crystal	symmetry	system	functional	remark	result
PbSb2Sn (11-20) surface	R3m, #160	4.1 Å film	DFT (LDA)	doubtful	density of states within about 0.2 eV of the Fermi level 0.642 states/eV per atom
O4RuW	-	film with its surfaces parallel to the (100) planes, about 10 Å thick ({110} on the underlying tetragonal axes), with S for the outermost O	DFT-PBE	-	density of states within about 0.2 eV of the Fermi level 0.345 states/eV per atom; spin polarisation near the Fermi level -10.02 %; largest spin moment on one atom 0.489 μB
Ag2Al5 (11-20) surface	R-3m, #166	4.3 Å film	DFT-PBEsol	doubtful: the cells may differ in a second way, such as a distortion that only some of them made, so their differences needn't come from the stated change	density of states within about 0.2 eV of the Fermi level 0.337 states/eV per atom
ScAg2	I4/mmm	(001) surface, 17.9 Å film	DFT-PBEsol	-	density of states within about 0.2 eV of the Fermi level 0.661 states/eV per atom
TaNb	-	(010) film, about 14 Å thick ({110} on the underlying cubic axes), with Ti for the outermost Nb	PW91	-	density of states within about 0.2 eV of the Fermi level 1.520 states/eV per atom
CoSiV (010) surface	Pnma, #62	7.0 Å film	DFT (r2SCAN)	-	density of states within about 0.2 eV of the Fermi level 1.098 states/eV per atom
CoRh	Pmmn, #59	-	DFT (LDA)	-	density of states within about 0.2 eV of the Fermi level 1.424 states/eV per atom; mean Fermi velocity 2.703 10⁵ m/s; spin polarisation near the Fermi level 8.37 %; shear modulus (Hill average) 121.8 GPa; Young's modulus (Hill average) 317.8 GPa; largest spin moment on one atom 1.445 μB
Ga4Mo2Sc (101) surface	I4/mmm, #139	12.3 Å film	DFT-PBEsol	-	density of states within about 0.2 eV of the Fermi level 0.421 states/eV per atom
FeGaMnPt	F-43m, #216	-	DFT-PBEsol	-	density of states within about 0.2 eV of the Fermi level 1.052 states/eV per atom; mean Fermi velocity 2.124 10⁵ m/s; spin polarisation near the Fermi level -28.90 %; largest spin moment on one atom 3.106 μB
germanium antimonide	Fm-3m, #225	-	DFT-PBE	-	density of states within about 0.2 eV of the Fermi level 0.486 states/eV per atom; mean Fermi velocity 14.54 10⁵ m/s
beta-tin-type indium monoantimonide (100) surface	I-4m2, #119	11.6 Å film	DFT (LDA)	-	density of states within about 0.2 eV of the Fermi level 0.487 states/eV per atom
B2 cobalt monoaluminide	-	-	DFT-PBEsol	-	density of states within about 0.2 eV of the Fermi level 0.406 states/eV per atom
IrO4W (100) surface	P-421m, #113	4.6 Å film	DFT-PBEsol	-	density of states within about 0.2 eV of the Fermi level 0.785 states/eV per atom
Au2Ca2Pb (100) surface	P4/mbm, #127	11.9 Å film	DFT-PBEsol	doubtful	density of states within about 0.2 eV of the Fermi level 0.495 states/eV per atom
HfTe8W	P422, #89	-	DFT-PBE	-	density of states within about 0.2 eV of the Fermi level 0.278 states/eV per atom
rutile vanadium(IV) oxide (100) surface	P42/mnm, #136	11.3 Å film	DFT (r2SCAN)	-	density of states within about 0.2 eV of the Fermi level 0.330 states/eV per atom; spin polarisation near the Fermi level 100 %; largest spin moment on one atom 1.061 μB
NbW (010) surface	Cmmm, #65	20.5 Å film	DFT (r2SCAN)	-	density of states within about 0.2 eV of the Fermi level 0.738 states/eV per atom
LuTaS2Se2	Pm	sheet, 2 layers	DFT-PBE	-	density of states within about 0.2 eV of the Fermi level 0.118 states/eV per atom
ISbTe2 (001) surface	Pmma, #51	5.7 Å film	DFT-PBEsol	-	density of states within about 0.2 eV of the Fermi level 0.353 states/eV per atom
PbSn (11-20) surface	R-3m, #166	6.8 Å film	DFT-PBE	-	density of states within about 0.2 eV of the Fermi level 0.402 states/eV per atom
Cu2RhZr3 (100) surface	Cmmm, #65	9.1 Å film	DFT-PBEsol	-	density of states within about 0.2 eV of the Fermi level 1.154 states/eV per atom
PdSeTe	P3m1, #156	-	DFT-PBEsol	-	density of states within about 0.2 eV of the Fermi level 0.439 states/eV per atom; mean Fermi velocity 5.940 10⁵ m/s
Pt3Cu	Pmmm	(110) surface, 9.0 Å film	DFT-PBE	-	density of states within about 0.2 eV of the Fermi level 1.302 states/eV per atom
Hf5ZrN6	C2/m	(100) surface, 20.3 Å film	DFT (r2SCAN)	-	density of states within about 0.2 eV of the Fermi level 0.302 states/eV per atom
Y2Re2AlSb	Amm2	(010) surface, 8.4 Å film	DFT (r2SCAN)	-	density of states within about 0.2 eV of the Fermi level 0.542 states/eV per atom
B2 AlPd (110) surface	Pm-3m, #221	12.9 Å film	DFT (r2SCAN)	-	density of states within about 0.2 eV of the Fermi level 0.324 states/eV per atom
Cu2Sb2Sr (100) surface	P4/nmm, #129	6.8 Å film	DFT-PBEsol	-	density of states within about 0.2 eV of the Fermi level 0.409 states/eV per atom
CdMg	-	film with its surfaces parallel to the (110) planes, about 8 Å thick, with Ca for the outermost Cd	DFT (LDA)	-	density of states within about 0.2 eV of the Fermi level 0.479 states/eV per atom
α-cobalt metal (0001) surface	-	6.0 Å film	DFT-PBE	-	density of states within about 0.2 eV of the Fermi level 1.195 states/eV per atom; spin polarisation near the Fermi level -74.75 %; largest spin moment on one atom 1.759 μB
GePt2Si (010) surface	Pmc21, #26	18.3 Å film	DFT (LDA)	-	density of states within about 0.2 eV of the Fermi level 0.383 states/eV per atom
orthorhombic CoTe2	Pnnm	-	DFT-PBEsol	-	density of states within about 0.2 eV of the Fermi level 0.848 states/eV per atom; spin polarisation near the Fermi level -5.02 %; largest spin moment on one atom 0.237 μB
MoNW	I41md, #109	-	DFT-PBE	-	density of states within about 0.2 eV of the Fermi level 0.619 states/eV per atom